Computed values

Si substituting for Ni at the Σ11 (113)[1-10] symmetric tilt grain boundary in fluorite NiSi2 (one antisite atom per 0.72 nm²) was studied in r²SCAN (remark: not checked against measurements), where its solute segregation energy to the energetically preferred site from a substitutional site in bulk NiSi2 (negative if bound) equals -0.61 eV.